Simulation summary

compound & symmetry & case & functional & atomic volume [Å³/atom] \\
\hline
orthorhombic Co$_3$Pd$_4$Ni & Pmm2, No. 25 & under uniaxial strain of -0.5% in the [010] direction & PBEsol & 12.7 \\